First-principles data

- ordered W0.5Mo0.5Se2, sheet: HSE06@PBE E_vac − E_CBM 3.36 eV
- Pb2SeTe (P4/mmm), +1.5% uniaxial strain along [110]: DFT-PBE unit-cell parameter a 4.564 Å, lattice constant c 6.401 Å, mass density 7.736 g/cm^3, ⟨dNN⟩ 3.200 Å, shortest Se–neighbor distance in the first coordination shell 3.200 Å, maximum distance from Se to its first-shell neighbors 3.253 Å
- antiperovskite Fe3RhN (Pm-3m), +0.5% biaxial strain in the (001) plane: DFT-PBEsol DOS near EF (about ±0.2 eV) 1.084 states/eV per atom, spin polarization ratio near the Fermi energy -17.42 %, maximum spin magnetic moment on a single atom 2.416 μB, E_strain 0.652 meV per atom, average of the two in-plane principal stresses (tension taken as positive) 2.020 GPa
- ordered Hf0.375Ti0.625N (Pmmm): DFT-PBE E_form -1.71 eV/atom